Simulation summary

Within r²SCAN, Cs1 O1 Rb1 (No. 10) is found to have a volume of 32 Å^3/atom.
Within PBE, Eu1 Ni1 O3 (No. 62) is found to have a calculated density of 7.81 g cm⁻³, a signed distance to the hull of all other phases (positive above) of -8 meV/atom, an atomisation energy per atom of 5.06 eV/atom and a DOS at the Fermi level of 1.43 per eV per atom.